First-principles data

formula	system	theory	d_min(H_molecule–Cu_surface) [Å]	largest relative increase in intramolecular H–H bond length on adsorption [%]	total Bader charge of the adsorbed molecule [e]
bare Cu(110) surface	H2 adsorbed, 1.08 nm² periodic slab model	r2SCAN+rVV10	1.76	7	-0.01